Crystal; Space group; Functional; Bulk modulus B_0 [GPa]
beryllium mercury zinc telluride (BeHg2Zn2Te5); No. 160; PET-MAD-S 1.6+D3(BJ) (machine-learned potential); 47
Mo4S4Se3Te; No. 6; PET-OMAD-S+D3(BJ) (machine-learned potential); 75
Ca6N2SbAs; No. 225; WC; 65
WMoSi4; C2/m; DFT (PBE); 212
ordered In0.8Ga0.2Sb; No. 44; DFT (PBEsol); 44
SnTaS2Se2; No. 156; PBE+D3(BJ); 42
ordered Sn0.5Si0.5C; No. 115; DFT (LDA); 182
Al4AsP2Sb; No. 38; DFT (PBE); 68